First-principles data

Crystal; Symmetry; Functional; Compression modulus [GPa]; measured
MgSiO3; Ibam; SevenNet-0 (machine-learned potential); 119; MgSiO3 (perovskite, Pnma): bulk modulus 254 GPa (K' fixed at 4, high-pressure X-ray diffraction)
Hf2CO; I41/amd; PBEsol; 231; -